Computed values

At the r2SCAN level, an O atom (bonded to 1 In, 1 Ga and 2 Zn; 2.81 Å from the defect) at an O vacancy (charge 0; the missing O was bonded to 1 Ga and 2 Zn; nearest metals Ga at 1.5 Å, Zn at 1.7 Å, Zn at 2.2 Å, Zn at 3.1 Å and Zn at 3.2 Å) in amorphous phase of In-Ga-Zn-O with 1:1:4 cation stoichiometry (remark: such values missed their lab check; a learned potential made the glass; the sign means little, as η is near 1) shows a C_Q(¹⁷O) of -2.77 MHz and an EFG tensor asymmetry of 0.91.
According to ωB97M-V//ωB97X-D3(BJ), the gas-phase MoOF<sub>4</sub> + Al(C<sub>2</sub>H<sub>5</sub>)<sub>3</sub> ligand-exchange product complex before dissociation into MoO(C<sub>2</sub>H<sub>5</sub>)F<sub>3</sub> and Al(C<sub>2</sub>H<sub>5</sub>)<sub>2</sub>F (singlet state) (remark: not checked against measurements) has a ΔH(298 K) relative to separated reactants of -213.6 kJ/mol.
According to r²SCAN ΔSCF, a Zn atom (with a share of the trapped electrons; neighbours O at 1.88, 2.09 and 2.23 Å; nearest metal Ga at 2.34 Å; 1.87 Å from the defect) at an O vacancy (charge 0; the missing O was bonded to 2 Ga and 1 Zn; nearest metals Ga at 1.4 Å, Zn at 1.9 Å, Ga at 2.0 Å, Ga at 3.3 Å and Ga at 3.4 Å) in gallium zinc oxide (amorphous, 1 Ga per 1 Zn) (remark: not checked against measurements; a learned potential made the glass) has a Zn 2p core-level shift (CLS) from the mean Zn binding energy in the pristine film of -0.37 eV.
According to HSE06 + transition-state theory with r²SCAN prefactors, interstitial H in non-crystalline Ga<sub>2</sub>O<sub>3</sub> (180-atom model no. 3) (remark: a learned potential made the glass; the activation energy is too high, to judge by measurements) has a lg(D / cm² s⁻¹) at 100 °C for q = +1 of -14.4, a lg(D / cm² s⁻¹) at 200 °C for q = +1 of -11.8, a lg(D / cm² s⁻¹) at 300 °C for q = +1 of -10.2 and a lg(D / cm² s⁻¹) at 400 °C for q = +1 of -9.1.
At the PBEsol on r²SCAN geometries level, Be on Ru's site in amorphous Ru72B28 (mean over sites) (remark: not checked against measurements; a learned potential made the glass; sites were chosen for an easy hop of the host's atom) shows a vacancy binding energy, E<sub>b</sub>, with a neighbouring Ru vacancy (positive if attractive) of -0.18 eV and an E<sub>m</sub> into a neighbouring V_Ru of 0.46 eV.
At the PBEsol on HSE06 geometries level, a Ge vacancy (charge 0; 2.1 Å into the Si0.5Ge0.5 from the interface; nearest its centre are Si at 2.0 Å, Si at 2.0 Å and Ge at 2.1 Å) in a stack of pseudomorphic Si0.5Ge0.5 on Si(001) (remark: atoms' shifts narrowly missed their lab check; one small model of the interface) shows a defect-induced initial-state Ge 2p binding-energy shift averaged over 2 atoms 3.8 Å from the defect center of -0.07 eV, a defect-induced initial-state Si 2p binding-energy shift averaged over 5 atoms 3.9 Å from the defect center of -0.08 eV, a defect-induced initial-state Ge 2p core-level shift for one atom 3.9 Å from the defect center of -0.05 eV and a defect-induced initial-state Si 2p core-level shift for one atom 4.4 Å from the defect center of 0.00 eV.
According to r²SCAN+rVV10, the reaction NH2* → NH* + H* (decomposition of an adsorbed fragment; the group's H moves to a surface C atom that is two bonds from its site) at two neighbouring top atoms (C-NH2 and bare C) on otherwise H-covered diamond(111) (0.88 nm² cell) (remark: its k-points omit Γ, so the gap may be too wide) has a vacuum-referenced highest occupied level of the unreacted slab of -4.14 eV and an E<sub>LUMO</sub> of the slab vs. vacuum (before the step) of -2.00 eV.
At the DD-RSH-CAM level, a K<sub>i</sub> center in ordered Mg<sub>0.5</sub>Zn<sub>0.5</sub>Se (P-4m2) (ordered alloy) (remark: the carriers may be the host's own; a lower state may be missing; this method missed its lab check) shows a (+/0) donor level above the valence band of 3.29 eV and a (+/0) donor level below the conduction band of 0.46 eV.
At the HSE06 level, Hf on Al's site next to a vacancy of O in theta-Al2O3 (C2/m) (in its lowest form at each charge) (remark: the supercell may bias an open shell's anisotropy; not checked against measurements) shows a formation energy sensitivity to equibiaxial tensile strain in the (001) plane for the defect with charge 0, ∂E<sub>form</sub>/∂ε of -162 meV/% and a slope of defect formation energy vs. axial tensile strain, uniaxial stress in the [100] direction, q = 0 of -8 meV/%.
According to harmonic transition-state theory on r²SCAN+rVV10//rev-vdW-DF2, the dissociation of adsorbed BH<sub>3</sub> into adsorbed BH<sub>2</sub> and H on Br-precovered Mo(321) (7.2 Br atoms per nm²) (cell cross-section 1.11 nm^2) (remark: the same calculation in rev-vdW-DF2 missed its lab check on clean surfaces' barriers) has a base-10 logarithm of the forward reaction rate constant in s⁻¹ at 200 °C of 13.0, a base-10 logarithm of the forward reaction rate constant in s⁻¹ at 300 °C of 13.1, a base-10 logarithm of the forward reaction rate constant in s⁻¹ at 400 °C of 13.1 and a lg(k<sub>rev</sub>/s⁻¹) at 300 °C, site-normalised, unit coverages of 7.2.
According to rev-vdW-DF2, the band of the O-H stretch of weakly hydrogen-bonded OH bonded to Si (the higher in wavenumber of 2 such; 2 modes per cell) at the reacting site before the step O-SiMe3* + Al2Me6 → O-Al2Me5* + SiMe4 (earlier: SiMe3(NMe2) binds at O-H and loses NMe2 as HNMe2) on α-cristobalite SiO2(101) with 4.9 single silanols per nm² (1.6 nm² cell) (remark: such values missed their lab check in r2SCAN+rVV10) has an intensity-weighted mean harmonic frequency of 3608 1/cm.
At the r²SCAN+rVV10 level, polar orthorhombic (Pca21) HfO2 with Gd on 6.25% of the cation sites and compensating vacancies on 1.56% of the O sites (clamped to the polar phase's (111) plane at +2% biaxial strain, in its own lowest orientation, one quasi-random Hf30Gd2O63 cell) (remark: not checked against measurements) shows a shortest lattice parameter of the pseudocubic cell of 5.081 angstrom, an intermediate-length cell edge in the pseudocubic setting of 5.110 angstrom and a longest edge of the pseudocubic cell of 5.293 angstrom.
According to RPBE, a regular Si-N bond near the interface of Si<sub>3</sub>N<sub>4</sub> on Si(001) (1.8 Å into the amorphous Si3N4 from interface 1, total charge 0, reaction: among the atoms of Si-N + H2O, a step that breaks Si-N and O-H and forms Si-O and N-H) (remark: one path at one site in one model; not checked against measurements) has an initial-state energy relative to the isolated neutral site and gas-phase H<sub>2</sub>O of 0.96 eV and an energy change from the isolated neutral site and gaseous H<sub>2</sub>O to the final state of 0.83 eV.
At the r2SCAN level, Sn substituting for Ni at the Σ9 (221)[1-10] symmetric tilt grain boundary in CsCl-type NiAl (Ni-site substitution at the loosest site, GB area per solute 0.74 nm²) (remark: not checked against measurements) shows an impurity segregation energy with respect to a substitutional lattice site in bulk NiAl (negative if bound) of -1.08 eV.
According to transition-state theory on r²SCAN+rVV10, the reaction Si-O + NH3 → Si-NH2 + H-O of one molecule with one Si-O bond in x = 1.5 composition of a-SiOₓ modeled by Si<sub>44</sub>O<sub>66</sub> (one bond picked for low TS energy, r = 1.63 Å, attacked Si coordination: 3 O + 1 Si, leaving O coordination: 2 Si, angle at leaving atom: 157°) (remark: not checked against measurements; the glass is a bond-switching model; the highest of 2 saddles; a higher saddle may lie on the way; no tunnelling or back reaction) has a log10 of the pre-exponential factor in s⁻¹ at 900 °C, including the zero-point contribution of 11.6.
According to HSE06, Mo on Ge's site in rutile GeO2 (P42/mnm) (charge +1, spin 1/2, about D2h symmetry, nucleus: O with 3 Ge at 1.85 to 1.92 Å, 4.5 Å from the atom with the most spin, mean of 4 alike) has a principal component of A(¹⁷O) with the smallest absolute value of -0.19 MHz, an intermediate-magnitude principal value of the ¹⁷O hyperfine tensor of -0.20 MHz, a ¹⁷O HFC principal value A<sub>ii</sub> (greatest in magnitude) of -1.39 MHz and a core-polarization contribution to the ¹⁷O isotropic hyperfine coupling constant of 0.21 MHz.
According to HSE06 ΔSCF on r²SCAN+rVV10 geometries, an F atom (bonded to C, and to Hf of the surface) of intact adsorbed CF4 on monoclinic HfO<sub>2</sub>(001) after fluorination, with 7.6 F atoms/nm² in bridge sites (adsorbed at a surface density of 0.95 × 10¹⁴ per cm²) (remark: its lab check passed, but had no case like this; one of several forms of this termination; the surface is metastable, as it has a lower form) has an E<sub>B</sub>(F 1s) (adsorbate-free surface E<sub>vac</sub> = 0, calibrated to one experimental line) of 694.91 eV.
At the r2SCAN level, In2O3 (Ia-3) with Si on 1.56% of the In sites (4.8×10²⁰ cm⁻³) (periodic array of neutral dopants, site beside 6 O, at the undoped r2SCAN lattice, a competing form, moved to the site beside 6 O, site symmetry 2) (remark: not checked against measurements) shows an energy difference from the preferred form (site symmetry -3) of 0.10 eV, a mean Si nearest-neighbour bond length of 2.024 angstrom, a d<sub>min</sub>(Si–NN) of 1.692 angstrom, a largest first-shell Si–neighbor separation of 2.684 angstrom and a Si displacement from the substitutional site of 0.31 angstrom.
According to r2SCAN, an In atom (with a share of the trapped electrons; neighbours O at 2.14, 2.23, 2.25 and 2.30 Å; nearest metal Ga at 2.77 Å; 2.23 Å from the defect) at an O vacancy holding one H (charge -1; as H on metal; the missing O was bonded to 3 Ga; nearest metals Ga at 1.6 Å, In at 2.2 Å, Ga at 2.3 Å, Ga at 2.9 Å and Ga at 3.4 Å) in indium gallium oxide (amorphous, 1 In per 2 Ga) (remark: a learned potential made the glass; metals trap two of the electrons, and in HSE06 such forms are almost never as stable as charge +1) has a Δn<sub>s</sub> in the atomic sphere relative to the same atom without the defect of 0.09.
At the LAK on r²SCAN geometries level, an O atom (bonded to 3 In and 1 Zn; 3.07 Å from the defect) at an O vacancy with one H 2.5 Å away (charge -1; as H on metal; the missing O was bonded to 3 In and 1 Ga; the metals nearest to the vacant site are Ga at 1.6 Å, In at 2.1 Å, In at 2.2 Å, In at 2.4 Å and In at 3.6 Å) in amorphous phase of In-Ga-Zn-O with 10:1:1 cation stoichiometry (remark: such values missed their lab check; a learned potential made the glass; the structure isn't a minimum in HSE06; metals trap two of the electrons, and in HSE06 such forms are almost never as stable as charge +1) shows a C_Q(¹⁷O) of 3.15 MHz.
At the HSE06 level, Sn on Ga's site next to a vacancy of N in wurtzite GaN (P63mc) (in its lowest form at each charge) (remark: not checked against measurements) shows a minimum principal component of the elastic dipole tensor, charge state +2, Fermi level at the valence band maximum (positive for expansion) of 5.6 eV, a second-largest principal value of the elastic dipole tensor P<sub>ij</sub> at q = +2 with the Fermi level at the valence band edge (positive sign for expansion) of 8.9 eV and a most positive principal value of the elastic dipole tensor for charge state +2, Fermi level pinned at the VBM (positive for an expansive defect) of 11.4 eV.
At the r²SCAN+rVV10//rev-vdW-DF2 level, CH<sub>3</sub>O* on hfac-precovered Ru(0001) (1.3 hfac/nm²) (1.59 nm² cell, hfac: hexafluoroacetylacetonate) (remark: the same calculation in rev-vdW-DF2 missed its lab check on clean surfaces; the clean surface's cell may differ in width) shows a ΔΔE_ads vs. clean surface (positive = weaker binding) of -0.15 eV.
At the HSE06 on r²SCAN+rVV10 geometries level, wurtzite-structure Zn<sub>0.67</sub>Mg<sub>0.33</sub>O with 4.17% of its cation sites occupied by Be (fully relaxed, single Zn<sub>30</sub>Mg<sub>16</sub>Be<sub>2</sub>O<sub>48</sub> SQS) (remark: this method missed its lab check) shows a calculated electronic band gap (counting any defect levels) of 3.44 eV.
At the rev-vdW-DF2 level, the reaction Ir(C2H4)2(Cp)* → Ir(C2H4)(Cp)* + C2H4* on Ir(211) (remark: this method puts whole depositions too far uphill; an adsorbate's ring lies on the surface, and has nearly left its metal) shows a Δ<sub>r</sub>E for separately adsorbed species of -0.57 eV.